DFT results

Task: estimate the PBE result for Sn2PbMg3Se6 (tin lead magnesium selenide) (C2/m).
Answer: formation enthalpy -0.8 eV/atom

Q: What does r2SCAN give for a Vac_{Sb} (q = 0) center in Mg6GaSb (magnesium gallium antimonide) (Pmm2) (vs. pure elements, 32 atoms/cell)?
A: The formation enthalpy is 1.3 eV.

Task: estimate the PBE+D3(BJ) result for a nanosheet of alpha-anhydrous magnesium chloride (R-3m) (2-layer slab).
Answer: energy of cleavage 0.2 J m-2

Task: estimate the PBE+D3(BJ) result for a nanosheet of orthorhombic argentic fluoride (1L).
Answer: energy of cleavage 0.5 J m-2

Task: estimate the HSE06 result for Cs2NaAlCl6 (cesium sodium aluminum chloride) (Fm-3m).
Answer: theoretical largest energy gap near the Fermi level 5.604 eV and theoretical energy gap between occupied and unoccupied states 5.604 eV

Q: What does LDA give for MgAl3B8 (P6/mmm)?
A: The formation enthalpy is -0.1 eV/atom.

Q: What does PBE give for a Zn_{Li} center (site 2 of 2) in lithium tetraselenophosphate (I-42m) (1 out of 12)?
A: The ΔE_sub is 1.7 eV.

Task: estimate the LDA result for a P_{C} center in carborundum (I-4m2) (+1% (001) epitaxial strain, dopant fraction 1/16) (remark: doubtful).
Answer: total magnetic moment per cell 0.010 μ_B and largest single-site spin moment (m_max) 0.000 μ_B

Q: What does PBEsol give for β-trigermanium tetranitride?
A: The mean atomic volume is 12 A^3/atom.

Task: estimate the PBE result for the (001) surface plane of NbV2Si6 (niobium vanadium silicide) (C222) (6.5-Å-thick slab).
Answer: avg. NN distance r_NN 2.521 Å, slab thickness between the outermost nuclei 4.486 Å and smallest interatomic separation 2.446 Å

Q: What does r2SCAN give for the (10-10) surface plane of intermetallic HfRe2 (P6_3/mmc) (9.0-Å-thick slab) (remark: doubtful: it includes the strain energy of another functional's geometry)?
A: The γ_surf is 3.1 J m-2.

Task: estimate the PBE+D3(BJ) result for a sheet of Pt2PBr (R3m) (2 layers) (remark: doubtful).
Answer: electron affinity χ 5.4 eV

Q: What does PBE give for the (010) surface plane of lead sulphite (P2_1/m) (5.4-Å-thick slab)?
A: The ionisation energy is 6.3 eV.

Q: What does SCAN give for the (100) surface plane of ordered Ga0.6Al0.4As (Imm2) (4.1-Å-thick slab)?
A: The ionisation energy is 5.6 eV.

Task: estimate the SevenNet-0+D3(BJ) (machine-learned potential) result for a nanosheet of ordered In0.25Ga0.75Se0.5S0.5 (Pm) (1L).
Answer: formation enthalpy -0.6 eV/atom

Task: estimate the LDA result for FeNiB2 (iron nickel boride) (Pmn2_1) (remark: doubtful).
Answer: density of states within about 0.2 eV of the Fermi energy 0.451 states/eV per atom

Task: estimate the LDA result for the (001) surface plane of C49 hafnium digermanide (5.6-Å-thick slab).
Answer: γ_surf 1.6 J m-2

Task: estimate the PBE0 result for PbSiC2 (P3m1).
Answer: theoretical largest energy gap near the Fermi level 1.909 eV and theoretical energy gap between occupied and unoccupied states 1.909 eV

Task: estimate the PBE result for a Li_{Zn} center (site 3 of 3) in ordered Cd0.5Zn0.5S0.5Se0.5 (P3m1) (1 out of 9).
Answer: lattice parameter a 4.083 Å, c 20.50 Å, avg. dopant–NN distance (4 neighbors) 2.546 Å and volumetric strain based on volume per atom -0.113 %

Q: What does r2SCAN give for Cu4SO (P-43m)?
A: The effective mass of electrons is 0.21 m_0.

Q: What does r2SCAN give for the (11-20) surface plane of akimotoite (magnesium metasilicate) (4.7-Å-thick slab) (remark: doubtful: it includes the strain energy of another functional's geometry)?
A: The γ_surf is 1.4 J m-2.

Q: What does AM05 give for a Ba_{Pb} center in fluorite-type plumbous fluoride (1 out of 8)?
A: The theoretical largest energy gap near the Fermi level is 4.594 eV and the theoretical energy gap between occupied and unoccupied states is 4.594 eV.
Measurements on undoped PbF2 (cubic, Fm-3m) find a band gap of 5.0 eV.

Task: estimate the LDA result for an In_{As} (q = 0) center (site 3 of 3) in ordered InP0.4As0.6 (Cm) (simulation box of 30 atoms).
Answer: theoretical energy gap between occupied and unoccupied states 0.000 eV

Task: estimate the Stillinger-Weber (force field) result for ordered ZnTe0.75Se0.25 (Amm2).
Answer: compression modulus 65 GPa